Simulation summary

Crystal  Space group  Functional  Result
CeVSb3  Pbcm  r2SCAN+rVV10  number of electrons in occupied 5d states per Ce atom 2.3; band center ε_5d − EF of occupied Ce states -2.83 eV; number of electrons in occupied 4f states per Ce atom 1.2; band center ε_4f − EF of occupied Ce states -0.49 eV; number of electrons in occupied 3d states per V atom 4.0; band center ε_3d − EF of occupied V states -1.49 eV
YPd4Au  F-43m  DFT-r2SCAN  mean Y Bader volume 14.3 Å³; mean Pd Bader volume 16.9 Å³; mean Au Bader volume 22.1 Å³
Na3Nd2YS6  C2/m  DFT-r2SCAN  splitting of the top two valence bands 0.00 eV
Ba2YFeO6  Fm-3m  DFT-HSE06  calculated Eg^dir 1.99 eV